Simulation summary

With r2SCAN, we obtain for O vacancy with added S near the amorphous La$_2$O$_3$/amorphous SiO$_2$ interface (1.8 Å deep in a-La$_2$O$_3$, measured from interface 1) (remark: one site in one model; one charge is only metastable; the glass itself may hold the carrier; the defect moves or rebonds away from this site; includes a wider rearrangement of the stack; its depth differs with its charge; a broken-symmetry spin state; the same calculation in HSE06 missed its lab check) an E$_t$ − E$_v$ (0/-2), a-La$_2$O$_3$ of 4.03 eV.
With r2SCAN, we obtain for one impact of a neutral 50 eV Ar atom on bare Mo(110) surface (incidence along the surface normal, lateral distance 0.87 Å to an Mo at the top and 0.84 Å to an Mo 2.1 Å below the top, slab temperature 0 K, at peak projectile force) (remark: not checked against measurements; one trajectory, not a mean) a potential energy referenced to the undisturbed surface and a distant projectile of 25.20 eV.
With HSE06, we obtain for iridium substituting for silicon (IrSi) in beta-Si$_3$N$_4$ (charge state +1) (remark: its small supercell probably lowers the symmetry) a shortest Ir–N interatomic distance of 1.82 Å, a radial force constant of the shortest Ir–N pair of 31.6 eV/Å², a 2nd to 3rd shortest Ir–N interatomic distance of 1.92 Å, an Ir–N stretching force constant for the 2nd to 3rd nearest N atoms of 19.8 eV/Å², a 4th shortest Ir–N interatomic distance of 1.97 Å and a bond-stretching force constant k between Ir and its 4th closest N atom of 13.8 eV/Å².
With ωB97X-D3(BJ), we obtain for the encounter complex in the gas-phase silyl-transfer reaction between MoF$_5$ and SiHCl$_3$ yielding Mo(SiCl$_3$)F$_4$ and HF (2S+1 = 2) a Mo-F bond length (bond that breaks during the reaction) of 1.89 Å, a Mayer bond index of the Mo-F bond that the reaction cleaves of 0.82, a H-Si bond length (bond that breaks during the reaction) of 1.46 Å, a Mayer bond index of the H-Si bond that the reaction cleaves of 0.95, a separation of the molybdenum and silicon atoms between which the reaction forms a bond of 3.72 Å and a Mo–Si Mayer BO (bond made in the reaction) of 0.00.
With rev-vdW-DF2, we obtain for H$_2$* on Al/Rh-terminated RhAl(110) precovered with 15.8 Al*/nm² (periodic surface cell of 1.01 square nanometres) (remark: this method missed its lab check on clean surfaces) an adsorption energy E$_{ads}$ (negative = bound) of -0.05 eV.
With r2SCAN+rVV10, we obtain for the band of the Ga-O stretch of OH bonded to Ga (the higher in wavenumber of 2 such; one mode per cell) at the reacting site before the step O-HfCl3* + H2O → O-HfCl2(OH)* + HCl (earlier: HfCl4 binds at O-H and loses Cl as HCl) on InGaZnO$_4$ (amorphous, surface OH: 6.9 nm⁻²) (slab model with a cell area of 1.2 nm²) (remark: one small patch, and a learned potential made the glass; other bonds also changed, which the equation doesn't show) a mean length of the bonds involved in the stretch of 1.793 Å and a bond-parallel Cartesian force constant k$_∥$ between the two bonded atoms of 19.2 eV/Å².
With ωB97M-V//ωB97X-D3(BJ), we obtain for the ligand redistribution InHCl$_2$(g) + AlH$_3$(g) → InH$_2$Cl(g) + AlH$_2$Cl(g) (remark: not checked against measurements) a ΔH$_{rxn}$ at 298 K of -57.4 kJ mol⁻¹, a ΔG of reaction at 100 °C and 1 bar of -61.2 kJ mol⁻¹, a ΔG of reaction at 200 °C and 1 bar of -62.4 kJ mol⁻¹, a ΔG of reaction at 300 °C and 1 bar of -63.6 kJ mol⁻¹ and a ΔG of reaction at 400 °C and 1 bar of -64.8 kJ mol⁻¹.
Calculations on COOH(ads) on CH$_2$CHCH$_2$-precovered Ir(111) with a CH$_2$CHCH$_2$ areal density of 2.9 × 10^14 cm⁻² (periodic surface cell of 1.03 square nanometres) with rev-vdW-DF2 yield a sum of net atomic Bader charges over the adsorbate of -0.37 e, a ΔΦ$_{ads}$ of 0.25 eV and a highest harmonic wavenumber of the adsorbate of 3509 1/cm.
With RPBE//rev-vdW-DF2, we obtain for the reaction Si3H8* → SiH3SiH2* + SiH3* on Ru/Si-terminated CsCl-type RuSi(110) precovered with 14.4 Si per nm² (0.97 nm² cell) (remark: the surface itself rearranges) an E$_a$,rev (from separately adsorbed products) of 1.97 eV.
Calculations on a zinc–chlorine defect pair (ZnAl–ClO) in alpha-Al$_2$O$_3$ (space group R$\bar{3}$c) (charge +1, spin 1/2, about C1 symmetry, nucleus: Cl with 3 Al at 2.14 to 2.25 Å and 1 Zn at 2.41 Å, part of the defect, 2.7 Å from the atom with the most spin) with DD-PBE0 on HSE06 geometries (remark: the sign means little, as η is near 1) yield a ³⁵Cl quadrupole coupling constant of 12.8 MHz.
With HSE06 on r2SCAN geometries, we obtain for a Ga atom (bonded to 4 O; 3.56 Å from the defect) at an O vacancy holding two H (charge +2; as one H on metal and a hydroxyl; the missing O was bonded to 1 In and 2 Ga; nearest metals Ga at 1.9 Å, In at 1.9 Å, Ga at 3.1 Å, Ga at 3.2 Å and Ga at 3.6 Å) in a-InGaZnO (In:Ga:Zn = 2:3:1) (remark: such values missed their lab check; a learned potential made the glass; includes a lasting rearrangement of the glass) a nuclear quadrupole coupling constant C_Q of ⁷¹Ga of -18.3 MHz.
Calculations on the hydrogen interstitial ($\mathrm{H_{i}}$) in 2H-WS$_2$ (space group P6$_3$/mmc) (overall spin moment 1 μB when the defect charge is 0, 0 μB when it is -1) with DD-r2SCAN (remark: such values missed their lab check) yield a full width at half maximum of the emission band at 0 K for electron capture at charge 0 of 0.12 eV and an emission bandwidth at 0 K for hole capture by a center of charge -1 of 0.11 eV.
Calculations on the reaction RuF5* + Al* → RuF4* + AlF* on Al-terminated RuAl(100) precovered with 14.9 Al per nm² (1.07 nm² cell) with harmonic transition-state theory on RPBE//rev-vdW-DF2 (remark: the surface itself rearranges; it may split as it lands; the layer is metastable; the barrier may be too low, as DFT didn't follow the whole path; may be too fast, as any rise to the separated fragments isn't counted; further bonds break past the saddle) yield a lg(k$_f$/s⁻¹) at 200 °C, site-normalised, unit coverages of 9.5, a lg(k$_f$/s⁻¹) at 300 °C, site-normalised, unit coverages of 10.2 and a lg(k$_f$/s⁻¹) at 400 °C, site-normalised, unit coverages of 10.7.
With HSE06 on r2SCAN geometries, we obtain for an O atom (bonded to 4 In at 2.12 to 2.26 Å) in a-InGaZnO (In:Ga:Zn = 3:1:1) (melt-quench model no. 7, without defects) (remark: such values missed their lab check; a learned potential made the glass) a ¹⁷O quadrupole coupling constant (C_Q) of 2.94 MHz.
Calculations on In at the coincidence interface of Mo(110) with TiN(001) (one solute atom per 0.84 nm², matched at 12:10 surface cells, rotated by 26.2°, TiN strained by -1.9% and -4.1%) with PBEsol (remark: the same calculation in r2SCAN missed its lab check; an idealized interface, with no sites tried inside the TiN; the fracture surfaces are metastable) yield a change in ideal work of separation per segregant atom, Rice-Wang thermodynamic model, segregant on the Mo fracture surface (negative if embrittling) of -2.06 eV.
With r2SCAN+rVV10, we obtain for an N DB with two Si back bonds near the Si$_3$N$_4$/Al$_{0.25}$Ga$_{0.75}$N interfaces on the polar faces (1.8 Å into the amorphous Si3N4 from interface 2, the N face, (000-1), of Al0.25Ga0.75N against Si3N4, total charge 0, reaction: N• + H2 → N-H + H) (remark: one path at one site in one model; not checked against measurements) a reaction energy from isolated reactants to isolated products of -0.04 eV.
Calculations on a hydrogen–germanium defect pair ($\mathrm{H_{i}}$–$\mathrm{Ge_{Al}}$) in AlN (charge -1, spin 1/2, about Cs symmetry, nucleus: Al with 4 N at 1.85 to 1.90 Å, 3.18 Å from the atom with the most spin) with r2SCAN on HSE06 geometries (remark: this charge is never the stable one; the isotropic part lacks core polarization) yield an isotropic component of the aluminum-27 hyperfine interaction of -6.28 MHz and a ²⁷Al anisotropic hyperfine constant b (A∥ = a + 2b) of -0.27 MHz.
With transition-state theory with Eckart tunneling on PBE0-D3(BJ)//ωB97X-D3(BJ), we obtain for the ligand redistribution ReF$_6$(g) + SiCl$_4$(g) → ReClF$_5$(g) + SiCl$_3$F(g) (remark: not checked against measurements; strong spin-orbit coupling is left out) a log10 k at 100 °C (high-pressure limit, k in cm³ molecule⁻¹ s⁻¹) of -32.7, a log10 k at 200 °C (high-pressure limit, k in cm³ molecule⁻¹ s⁻¹) of -28.9, a log10 k at 300 °C (high-pressure limit, k in cm³ molecule⁻¹ s⁻¹) of -26.5 and a log10 k at 400 °C (high-pressure limit, k in cm³ molecule⁻¹ s⁻¹) of -24.7.
With r2SCAN on HSE06 geometries, we obtain for a niobium–gallium defect pair (NbSn–GaSn) in tetragonal rutile SnO$_2$ (charge +1, spin 1/2, about Cs symmetry, nucleus: Sn with 6 O at 2.05 to 2.09 Å, 4.85 Å from the atom with the most spin, mean of 2 alike) (remark: the isotropic part lacks core polarization) an isotropic component of the tin-119 hyperfine tensor of 21.1 MHz and a ¹¹⁹Sn dipolar hyperfine coupling T (A∥ = a$_{iso}$ + 2T) of -0.40 MHz.
With HSE06, we obtain for Nb on Al's site in zinc-blende AlP (space group F-43m) (remark: less sure for a partly filled d or f shell) a (+2/+1) level relative to the valence band maximum of 0.33 eV, a (+2/+1) level's depth below the conduction band minimum of 1.95 eV, a (+1/0) level relative to the valence band maximum of 1.00 eV and a (+1/0) level's depth below the conduction band minimum of 1.28 eV.
With optB86b-vdW on r2SCAN geometries, we obtain for germanium diffusing by the vacancy mechanism in TiC (space group Fm$\bar{3}$m) (C-site substitutional–vacancy pair, vacancy also on the C site) (remark: not checked against measurements) a solute–vacancy binding enthalpy at 0 K (positive when the pair is bound) of 0.10 eV.
Calculations on a surface O atom (bonded to H and Hf, and to Hf of the adsorbate; accepting an H bond from O; 0.3 Å below the adsorbate-free surface's top heavy atom) beside intact adsorbed Hf(NEtMe)4 on ($\bar{1}$11)-oriented monoclinic HfO$_2$ with a hydroxylated surface holding 2.3 terminal OH, 2.3 bridged OH and 2.3 H$_2$O per square nanometre (adsorbed at a surface density of 0.76 × 10¹⁴ per cm²) with HSE06 ΔSCF on r2SCAN+rVV10 geometries (remark: its lab check passed, but had no case like this; at best metastable, as a reacted form is lower; a bond of the surface opens) yield an O 1s binding energy (referenced to the vacuum level of the adsorbate-free surface, calibrated to one measured line) of 535.98 eV and a ΔBE(O 1s) vs. the substrate peak of 1.26 eV.
With TASK on r2SCAN geometries, we obtain for InGaZnO4 (R3m) with Pb on 11.1% of the In sites (1.4×10²¹ cm⁻³) (crystal with Ga and Zn in separate layers, periodic array of neutral dopants, at the undoped r2SCAN lattice, no spin-orbit coupling) (remark: not checked against measurements) a v$_{doped}$/v$_{undoped}$ (conduction band velocity, supercell folding corrected, at the filling level for one electron per dopant) of 0.98, a Bloch spectral weight of the unfolded CB where E$_F$ would lie if each dopant donated one electron of 81 %, a Pb character of the CB (at E$_F$ for 1 e⁻ per dopant) of 3.1 % and a pre-doping CB weight on the replaced atom at E$_F$ for 1 e⁻ per dopant of 2.8 %.
Calculations on a germanium vacancy (V_Ge) near the interface of SiO$_2$ with (001)-oriented Si$_{0.5}$Ge$_{0.5}$ biaxially strained to match silicon (Si$_{0.5}$Ge$_{0.5}$ side of interface 2, d = 9.0 Å, NN = 2 Ge + 2 Si) with TASK (remark: one site in one model; one charge is only metastable; a nearby site is lower; a lower state of another sort isn't counted; the same calculation in HSE06 missed its lab check) yield a +1/0 CTL relative to the Si$_{0.5}$Ge$_{0.5}$ VBM of -0.41 eV.
Calculations on tungsten substituting for silicon (WSi) in zinc-blende GeSi (ordered configuration, charge state 0, spin S = 2/2) with HSE06 (partly with r2SCAN force constants) + T-matrix (remark: not checked against measurements; leaves out scattering by the defect's spin or reorientation; from a small supercell, whose images affect the defect strongly; the real, disordered material conducts heat much less well) yield a lowest resonance frequency in phonon scattering from the phase shifts, including broad resonances of 1.9 THz.
Calculations on an O atom (bonded to 2 In and 2 Zn; 2.70 Å from the defect) at interstitial H (charge -1; as H on metal; nearest metals Zn at 1.6 Å, Zn at 1.8 Å, Ga at 2.5 Å, Zn at 3.1 Å and In at 3.2 Å) in a-InGaZnO (In:Ga:Zn = 1:3:6) with LAK on r2SCAN geometries (remark: such values missed their lab check; a learned potential made the glass; usually not the lowest form at this charge) yield a ¹⁷O quadrupole coupling constant (C_Q) of 3.49 MHz.
Calculations on Y on Ge's site next to a vacancy of O in α-quartz GeO2 (space group P3121) (charge 0, spin 1/2, about C1 symmetry, nucleus: Ge with 3 O at 1.77 to 1.82 Å, with the most spin) with PBEsol on HSE06 geometries (remark: this charge is never the stable one) yield a C$_Q$(⁷³Ge) of 19.7 MHz and an atomic spin population (Voronoi partitioning) of 0.472 electrons.
Calculations on RuO$_4$ on the fluorinated (111) surface of bixbyite In$_2$O$_3$ carrying 3.4 bridging F atoms per nm² (molecular adsorption, coverage 0.56 nm⁻²) with rev-vdW-DF2//r2SCAN+rVV10 (remark: not checked against measurements) yield an adsorption energy (negative if bound) of -0.65 eV.
Calculations on the band of the Mo-Cl stretch of Cl bonded to Mo (mixed with the Ru-O stretch of O bonded to Mo and Ru; one mode per cell) at the reacting site before the step MoO2Cl* → MoO2* + Cl* (earlier: MoO2Cl2 dissociates at its bond to Cl) on bare Ru(0001) surface (slab model with a cell area of 1.0 nm²) with PBEsol yield a mean length of the bonds involved in the stretch of 2.253 Å.
With r2SCAN, we obtain for germanium substituting for zinc (GeZn) in ZnSe (overall spin moment 1 μB when the defect charge is +1, 0 μB when it is 0) (remark: such energies were too low in their lab check) a vertical emission energy for recombination of a conduction band electron with the defect in charge state +1 of 0.54 eV, a vertical optical ionization energy, electron to the conduction band, initial charge state 0 of 1.31 eV, a vertical PL energy, valence band hole captured by the defect at q = 0 of 0.56 eV and a vertical excitation energy from the VBM to the defect level, initial charge state +1 of 1.33 eV.
With optB86b-vdW on r2SCAN geometries, we obtain for $\mathrm{Be_{i}}$ migration in Zr (space group P6$_3$/mmc) (remark: not checked against measurements; activation energies built on it missed their lab check) a migration barrier in all three dimensions of 0.62 eV.
Calculations on the ligand redistribution SiCl(CH$_3$)$_3$(g) + GeH$_4$(g) → SiH(CH$_3$)$_3$(g) + GeH$_3$Cl(g) with ωB97M-V//ωB97X-D3(BJ) (remark: not checked against measurements) yield a ΔH‡ (298 K, singlet path, vs. separated reactants) of 208.8 kJ mol⁻¹.